First-principles data

α-cristobalite SiO2(101) with 4.9 single silanols per nm², gain peak (mostly the umbrella of CH3 bonded to Si) in the infrared difference spectrum (after less before, reacting groups only, field normal to the surface, 20 cm-1 line width) of the step Hf-O-H* + SiMe3(NMe2) → Hf-O-SiMe3* + HNMe2 (earlier: HfCl4 binds at O-H and loses Cl as HCl, then H2O replaces the grafted group's Cl with OH, releasing HCl (three times)), 1.6 nm² cell
functional: r2SCAN+rVV10
remark: not checked against measurements; the product may have lower forms
infrared intensity gained (per cell, as that of one line of the same height): 45 km/mol

Si(100)-(2×1):H with one H bonded to each Si of every dimer, gain peak (mostly the C-C stretch of CH bonded to two C) in the infrared difference spectrum (after less before, reacting groups only, field normal to the surface, 20 cm-1 line width) of the step Si-H* + CoCp2 → Si-C5H5* + CoH(C5H5), 1.2 nm² per periodic cell
functional: r2SCAN+rVV10
remark: not checked against measurements; the product may have lower forms
infrared intensity gained (per cell, as that of one line of the same height): 1.0 km/mol

Si0.5Ge0.5(100)-(2×1), with one H on each dimer atom, gain peak (mostly the Ge-H stretch of GeH bonded to two Ge and Si) in the infrared difference spectrum (after less before, reacting groups only, field normal to the surface, 20 cm-1 line width) of the step Si-H* + Hf(NMe2)4 → Si-Hf(NMe2)3* + HNMe2, 1.2 nm² cell
functional: r2SCAN+rVV10
remark: not checked against measurements; one random arrangement of the alloy; the product may have lower forms
infrared intensity gained (per cell, as that of one line of the same height): 22 km/mol

H-passivated diamond(111) with a single H on each top-layer C, gain peak (mostly the antisymmetric deformation of CH3 bonded to N; the lower in wavenumber of 2 such) in the infrared difference spectrum (after less before, reacting groups only, field normal to the surface, 20 cm-1 line width) of the step C-H* + Hf(NMe2)4 → C-Hf(NMe2)3* + HNMe2, 0.9 nm² per periodic cell
functional: r2SCAN+rVV10
remark: not checked against measurements; the product may have lower forms
infrared intensity gained (per cell, as that of one line of the same height): 16 km/mol